{"formula": "Rb4Au4Se2TeS", "sg": "Imm2", "xc": "PET-OMat-S (machine-learned potential)", "frequency of the highest optical mode at Γ in the computed cell [cm^-1]": 321.6, "excess enthalpy over a mechanical mixture of Amm2 Rb2Au2SeTe and Amm2 Rb2Au2SeS [meV atom⁻¹]": 1.321}
{"formula": "NaLiSrSiO4", "sg": "I-4", "xc": "DFT-HSE06", "frequency of the highest optical mode at Γ in the computed cell [cm^-1]": 882.4, "excess enthalpy over a mechanical mixture of I-42m Li2SrSiO4 and I-42m Na2SrSiO4 [meV atom⁻¹]": -12.89, "directionally averaged hole effective mass (harmonic mean) [m₀]": 6.512}
{"formula": "KPS3", "sg": "#71", "xc": "DFT-PBEsol", "frequency of the highest optical mode at Γ in the computed cell [cm^-1]": 652.4}
{"formula": "K2ThSnSeS3", "sg": "#6", "xc": "DFT-r2SCAN", "frequency of the highest optical mode at Γ in the computed cell [cm^-1]": 276.5, "excess enthalpy over a mechanical mixture of P2/m K2ThSnSe4 and P2/m K2ThSnS4 [meV atom⁻¹]": 9.227}
{"formula": "MnIr3", "sg": "#123", "case": "+2.25% biaxial strain parallel to (110)", "xc": "PET-OMat-S (machine-learned potential)", "remark": "not the ground state", "frequency of the highest optical mode at Γ in the computed cell [cm^-1]": 223.4, "energy difference ΔE with respect to the unstrained lattice [meV atom⁻¹]": 23.58, "average in-plane normal stress (+ tensile, − compressive) [GPa]": 11.59}
{"formula": "ordered In0.5Al0.5P0.25Sb0.75", "sg": "#25", "xc": "PBEsol+D3(BJ)+SOC", "frequency of the highest optical mode at Γ in the computed cell [cm^-1]": 401.8}
{"formula": "CaZnGe", "sg": "#63", "xc": "PET-OMat-S (machine-learned potential)", "frequency of the highest optical mode at Γ in the computed cell [cm^-1]": 223.0}
{"formula": "LiAlI4", "sg": "#82", "xc": "DFT-PBEsol", "remark": "doubtful: it relaxed to a cell whose proportions differ from the given one's by over 8%", "frequency of the highest optical mode at Γ in the computed cell [cm^-1]": 343.2}
{"formula": "Mg2CdHgSe4", "sg": "I-4", "xc": "DFT-HSE06", "frequency of the highest optical mode at Γ in the computed cell [cm^-1]": 287.3, "excess enthalpy over a mechanical mixture of I-42d MgHgSe2 and I-42d MgCdSe2 [meV atom⁻¹]": 0.275}
{"formula": "LaY3O6", "sg": "Cm", "xc": "DFT-PBEsol", "frequency of the highest optical mode at Γ in the computed cell [cm^-1]": 581.6, "excess enthalpy over a mechanical mixture of C2/m Y2O3 and C2/m La2O3 [meV atom⁻¹]": 16.60}
{"formula": "PbAlBHfSe6", "sg": "#146", "xc": "DFT-r2SCAN", "frequency of the highest optical mode at Γ in the computed cell [cm^-1]": 665.6}
{"formula": "Ti2Cd", "sg": "C2/m", "xc": "DFT-r2SCAN", "frequency of the highest optical mode at Γ in the computed cell [cm^-1]": 298.8}